Computed values

According to binary-encounter-Bethe (BEB) theory on Hartree-Fock orbitals with an ωB97M-V threshold, gaseous GaBr3(NCMe) (name: (acetonitrile)tribromogallium) (remark: this method missed its lab check) has a peak total electron-impact ionization cross section of 20.3 Å².
According to binary-encounter-Bethe (BEB) theory on Hartree-Fock orbitals with an ωB97M-V threshold, gaseous S(NEt2)2 (name: bis(diethylamido)sulfur) (remark: this method missed its lab check) has a peak total electron-impact ionization cross section of 29.0 Å².
At the binary-encounter-Bethe (BEB) theory on G0W0 levels//ωB97X-D3(BJ) level, gaseous Te(vinyl) (name: vinyltellurium) (remark: this method missed its lab check) shows a peak total electron-impact ionization cross section of 11.0 Å².
According to binary-encounter-Bethe (BEB) theory on G0W0 levels//ωB97X-D3(BJ), gaseous Zn(OMe) (name: methoxozinc) (remark: this method missed its lab check) has a peak total electron-impact ionization cross section of 8.31 Å².
According to binary-encounter-Bethe (BEB) theory on G0W0 levels//ωB97X-D3(BJ), gaseous CHCl (name: chloromethylene) (remark: this method missed its lab check; a ground state's spin is unsure) has a peak total electron-impact ionization cross section of 5.79 Å².
According to binary-encounter-Bethe (BEB) theory on G0W0 levels//ωB97X-D3(BJ), gaseous W(OH)4 (name: tetrahydroxotungsten) (remark: not checked against measurements) has a peak total electron-impact ionization cross section of 14.3 Å² and an electron energy at the peak of the ionization cross section of 82 eV.
According to binary-encounter-Bethe (BEB) theory on G0W0 levels//ωB97X-D3(BJ), gaseous LaCl2(SMe) (name: dichloro(methanethiolato)lanthanum) (remark: not checked against measurements) has a peak total electron-impact ionization cross section of 20.0 Å² and an electron energy at the peak of the ionization cross section of 64 eV.
At the binary-encounter-Bethe (BEB) theory on Hartree-Fock orbitals with an ωB97M-V threshold level, gaseous Ga(allyl)Me2 (name: (allyl)dimethylgallium) (remark: this method missed its lab check) shows a peak total electron-impact ionization cross section of 16.4 Å².
At the binary-encounter-Bethe (BEB) theory on G0W0 levels//ωB97X-D3(BJ) level, gaseous Zr(tBu)(OMe)3 (name: (tert-butyl)trimethoxozirconium) (remark: not checked against measurements) shows a peak total electron-impact ionization cross section of 32.4 Å² and an electron energy at the peak of the ionization cross section of 76 eV.
At the binary-encounter-Bethe (BEB) theory on G0W0 levels//ωB97X-D3(BJ) level, gaseous BMe2(NEt2) (name: (diethylamino)dimethylborane) (remark: this method missed its lab check) shows a peak total electron-impact ionization cross section of 22.7 Å².
According to binary-encounter-Bethe (BEB) theory on G0W0 levels//ωB97X-D3(BJ), gaseous BH2 (name: boron dihydride) (remark: this method missed its lab check) has a peak total electron-impact ionization cross section of 3.11 Å².
At the binary-encounter-Bethe (BEB) theory on G0W0 levels//ωB97X-D3(BJ) level, gaseous SnMe3(OH) (name: hydroxotrimethyltin) (remark: this method missed its lab check) shows a peak total electron-impact ionization cross section of 15.7 Å².
At the binary-encounter-Bethe (BEB) theory on G0W0 levels//ωB97X-D3(BJ) level, gaseous Sn(O2CH)2 (name: bis(formato)tin) (remark: this method missed its lab check) shows a peak total electron-impact ionization cross section of 13.7 Å².
According to binary-encounter-Bethe (BEB) theory on G0W0 levels//ωB97X-D3(BJ), gaseous Ru(C2H4) (name: (ethylene)ruthenium) (remark: not checked against measurements) has a peak total electron-impact ionization cross section of 15.1 Å² and an electron energy at the peak of the ionization cross section of 66 eV.
At the binary-encounter-Bethe (BEB) theory on G0W0 levels//ωB97X-D3(BJ) level, gaseous La(SiH3)Cl2 (name: dichloro(silyl)lanthanum) (remark: not checked against measurements) shows a peak total electron-impact ionization cross section of 18.2 Å² and an electron energy at the peak of the ionization cross section of 60 eV.
According to binary-encounter-Bethe (BEB) theory on G0W0 levels//ωB97X-D3(BJ), gaseous ReO2F2 (name: difluorodioxorhenium) (remark: not checked against measurements) has a peak total electron-impact ionization cross section of 9.45 Å² and an electron energy at the peak of the ionization cross section of 105 eV.
According to binary-encounter-Bethe (BEB) theory on G0W0 levels//ωB97X-D3(BJ), gaseous BeF2 (name: beryllium difluoride) (remark: this method missed its lab check) has a peak total electron-impact ionization cross section of 3.79 Å².
According to binary-encounter-Bethe (BEB) theory on Hartree-Fock orbitals with an ωB97M-V threshold, gaseous Mg(vinyl)2 (name: divinylmagnesium) (remark: this method missed its lab check) has a peak total electron-impact ionization cross section of 13.3 Å².
At the binary-encounter-Bethe (BEB) theory on G0W0 levels//ωB97X-D3(BJ) level, gaseous B(NH2)3 (name: triaminoborane) (remark: this method missed its lab check) shows a peak total electron-impact ionization cross section of 10.5 Å².
According to binary-encounter-Bethe (BEB) theory on Hartree-Fock orbitals with an ωB97M-V threshold, gaseous InI2 (name: indium diiodide) (remark: this method missed its lab check) has a peak total electron-impact ionization cross section of 14.5 Å².
At the binary-encounter-Bethe (BEB) theory on Hartree-Fock orbitals with an ωB97M-V threshold level, gaseous PH2(SiH3) (name: (silyl)phosphine) (remark: this method missed its lab check) shows a peak total electron-impact ionization cross section of 8.84 Å².
At the binary-encounter-Bethe (BEB) theory on Hartree-Fock orbitals with an ωB97M-V threshold level, gaseous SnH2(OH)2 (name: dihydridodihydroxotin) (remark: this method missed its lab check) shows a peak total electron-impact ionization cross section of 7.66 Å².
At the binary-encounter-Bethe (BEB) theory on G0W0 levels//ωB97X-D3(BJ) level, gaseous ZnFCl (name: chlorofluorozinc) (remark: this method missed its lab check) shows a peak total electron-impact ionization cross section of 7.14 Å².
At the binary-encounter-Bethe (BEB) theory on Hartree-Fock orbitals with an ωB97M-V threshold level, gaseous AlH2(NMe2) (name: (dimethylamido)dihydridoaluminium) (remark: this method missed its lab check) shows a peak total electron-impact ionization cross section of 11.6 Å².
At the binary-encounter-Bethe (BEB) theory on G0W0 levels//ωB97X-D3(BJ) level, gaseous SiOF (name: fluorooxosilicon) (remark: this method missed its lab check) shows a peak total electron-impact ionization cross section of 5.52 Å².
At the binary-encounter-Bethe (BEB) theory on G0W0 levels//ωB97X-D3(BJ) level, gaseous TiCl2I (name: dichloroiodotitanium) (remark: not checked against measurements) shows a peak total electron-impact ionization cross section of 15.5 Å² and an electron energy at the peak of the ionization cross section of 64 eV.
At the binary-encounter-Bethe (BEB) theory on Hartree-Fock orbitals with an ωB97M-V threshold level, gaseous InHF2 (name: difluorohydridoindium) (remark: this method missed its lab check) shows a peak total electron-impact ionization cross section of 5.87 Å².
According to binary-encounter-Bethe (BEB) theory on G0W0 levels//ωB97X-D3(BJ), gaseous AuMe (name: methylgold) (remark: not checked against measurements) has a peak total electron-impact ionization cross section of 10.5 Å² and an electron energy at the peak of the ionization cross section of 72 eV.
At the binary-encounter-Bethe (BEB) theory on Hartree-Fock orbitals with an ωB97M-V threshold level, gaseous Si(NMe2)3(OiPr) (name: tris(dimethylamino)(isopropoxy)silane) (remark: this method missed its lab check) shows a peak total electron-impact ionization cross section of 34.7 Å².
According to binary-encounter-Bethe (BEB) theory on G0W0 levels//ωB97X-D3(BJ), gaseous MoOCl(NEt2) (name: chloro(diethylamido)oxomolybdenum) (remark: not checked against measurements; a ground state's spin is unsure) has a peak total electron-impact ionization cross section of 24.2 Å² and an electron energy at the peak of the ionization cross section of 75 eV.
At the binary-encounter-Bethe (BEB) theory on G0W0 levels//ωB97X-D3(BJ) level, gaseous La(NMe2)3 (name: tris(dimethylamido)lanthanum) (remark: not checked against measurements) shows a peak total electron-impact ionization cross section of 33.8 Å² and an electron energy at the peak of the ionization cross section of 70 eV.
According to binary-encounter-Bethe (BEB) theory on Hartree-Fock orbitals with an ωB97M-V threshold, gaseous SnCl(OH)3 (name: chlorotrihydroxotin) (remark: this method missed its lab check) has a peak total electron-impact ionization cross section of 10.9 Å².